DFT-LDA gives CdHgSeTe in Pmm2 an average volume per atom of 30.7 Å^3/atom.
vdW-DF-cx predicts that WSnO5 in I4mm has an average volume per atom of 19.0 Å^3/atom.
PBE+U gives CrBaNaO3 in Cmce an average volume per atom of 18.0 Å^3/atom.
PBE+D3(BJ) gives TiSn2S2Se4 in P3m1 (+1% uniaxial strain along [11-20]) an average volume per atom of 23.1 Å^3/atom.